Calculated properties

Formula  Case  Theory  Ir–H separation [Å]  Distance from central Ir to ligand P [Å]  Minimum bond angle θ(H–Ir–P) [deg]  Maximum H–Ir–P valence angle [deg]  Angle subtended at Ir by two P atoms [deg]
gaseous IrH(PF3)3⁻  doublet, anion of: hydridotris(trifluorophosphine)iridium  ωB97X-D3(BJ)  1.605  2.165  91  92  120